Simulation summary

Formula, Space group, Functional, Remark, Result
InPd, P-6m2, PET-OMat-S (machine-learned potential), -, lowest zone-center optical phonon frequency (negative if imaginary) 113.1 cm⁻¹
RuCuAl, I4mm, PET-OMat-S (machine-learned potential), without LO-TO splitting, highest optical phonon frequency at Γ 295 cm⁻¹